r2SCAN+rVV10 gives a RhAl(001)/PbZr0.5Ti0.5O3(001)/RhAl(001) capacitor (P4mm film, Rh-terminated electrodes) under short-circuit boundary conditions (17 cation planes thick, ending in (Zr,Ti)O2, ordered alloy, CsCl-type RhAl strained to fit the film, abrupt single-domain model, planes counted from the interface that the polarization points away from) (remark: not checked against measurements; the electrode is strained by up to 5.2%) a density of states at the Fermi level in cation plane 13 of 0.00038 per eV per cation, a density of states at the Fermi level in cation plane 14 of 0.0011 per eV per cation, a density of states at the Fermi level in cation plane 15 of 0.037 per eV per cation, a density of states at the Fermi level in cation plane 16 of 0.013 per eV per cation and a density of states at the Fermi level in cation plane 17 of 0.23 per eV per cation.